Computed values

WCo8 (I4/mmm)
functional: GGA-PBEsol
C13: 210.4 GPa
C33: 359.7 GPa
C44: 180.8 GPa
largest local magnetic moment (spin contribution): 1.287 μB
polycrystalline Poisson's ratio ν (Hill average): 0.290
polycrystalline longitudinal sound velocity: 6.153 km s⁻¹

tetragonal FePt4Zn (No. 123)
functional: LDA
C13: 207.0 GPa
C33: 334.6 GPa
C44: 104.2 GPa
largest local magnetic moment (spin contribution): 2.816 μB
spin-orbit-induced magnetic anisotropy energy (positive for an easy axis): 0.639 meV per atom
magneto-crystalline anisotropy energy (MAE) per volume (positive values favour an easy axis): 7.433 MJ/m³

tetragonal Zr4VC4 (No. 87)
functional: r²SCAN
C13: 83.24 GPa
C33: 422.3 GPa
C44: 121.7 GPa
largest local magnetic moment (spin contribution): 0.959 μB
polycrystalline Poisson's ratio ν (Hill average): 0.203
polycrystalline longitudinal sound velocity: 7.634 km s⁻¹

tetragonal Ni5Co2Sn (No. 139)
functional: GGA-PBEsol
C13: 169.2 GPa
C33: 272.1 GPa
C44: 113.3 GPa
largest local magnetic moment (spin contribution): 1.717 μB
polycrystalline Poisson's ratio ν (Hill average): 0.313
polycrystalline longitudinal sound velocity: 5.776 km s⁻¹

rhombohedral Ti2PtNiGe2 (No. 160)
functional: r²SCAN
C13: 101.5 GPa
C33: 289.3 GPa
C44: 72.79 GPa
polycrystalline Poisson's ratio ν (Hill average): 0.297
polycrystalline longitudinal sound velocity: 5.583 km s⁻¹
polycrystalline transverse sound velocity: 3.002 km s⁻¹

SrSnTeO6 (P312)
functional: r²SCAN
C13: 53.93 GPa
C33: 106.0 GPa
C44: 42.53 GPa
polycrystalline Poisson's ratio ν (Hill average): 0.292
polycrystalline longitudinal sound velocity: 5.525 km s⁻¹
polycrystalline transverse sound velocity: 2.996 km s⁻¹

BaSrCd2 (R3m)
functional: r²SCAN
C13: 8.92 GPa
C33: 12.78 GPa
C44: 5.61 GPa
polycrystalline Poisson's ratio ν (Hill average): 0.271
polycrystalline longitudinal sound velocity: 2.436 km s⁻¹
polycrystalline transverse sound velocity: 1.365 km s⁻¹

tetragonal RhNi4 (No. 139)
functional: GGA-PBEsol
C13: 189.5 GPa
C33: 297.1 GPa
C44: 154.9 GPa
largest local magnetic moment (spin contribution): 0.665 μB
orbital moment of the most magnetic element: 0.051 μB
polycrystalline Poisson's ratio ν (Hill average): 0.296

trirutile ZnTa2O6
functional: GGA-PBEsol
C13: 152.0 GPa
C33: 380.3 GPa
C44: 78.82 GPa
polycrystalline Poisson's ratio ν (Hill average): 0.315
polycrystalline longitudinal sound velocity: 6.108 km s⁻¹
polycrystalline transverse sound velocity: 3.173 km s⁻¹

Al6NP4As (P3m1)
functional: r²SCAN
C13: 50.80 GPa
C33: 205.1 GPa
C44: 43.37 GPa
polycrystalline Poisson's ratio ν (Hill average): 0.326
HV (empirical estimate): 5.669 GPa
polycrystalline longitudinal sound velocity: 7.308 km s⁻¹

rhombohedral ScAlO3 (No. 148)
functional: GGA-PBEsol
C13: 66.60 GPa
C33: 213.3 GPa
C44: 88.68 GPa
polycrystalline Poisson's ratio ν (Hill average): 0.245
polycrystalline longitudinal sound velocity: 8.568 km s⁻¹
polycrystalline transverse sound velocity: 4.982 km s⁻¹
observed: ScAlO3 (Pnma): longitudinal speed of sound = 9.25 km/s (polycrystal, bulk density 4.15 g/cm3); ScAlO3 (perovskite, Pnma): transverse speed of sound = 5.72 km/s (isotropic aggregate value)

tetragonal Bi2OS2 (No. 129)
functional: r²SCAN+D3(BJ)
C13: 36.81 GPa
C33: 85.83 GPa
C44: 14.56 GPa
polycrystalline Poisson's ratio ν (Hill average): 0.312